## tetragonal MoCrN in P4/nmm
MACE-MPA-0 (machine-learned potential) results
atomic volume: 10.8 Å³/atom

## GaBP2 in P3m1, +1% biaxial strain in the (0001) plane
HSE06@PBE results
calculated lowest direct bandgap: 1.745 eV

## monoclinic VMo$_{3}$Te$_{2}$S$_{6}$ in Pm, -0.8% uniaxial strain along [100]
rev-vdW-DF2 results
calculated band gap: 0.00 eV

## B3 AlP, +1.12% shear strain between [110] and [001]
GFN1-xTB (tight binding) results
E$_{strain}$: 0.411 meV per atom
shearing stress (τ): 0.546 GPa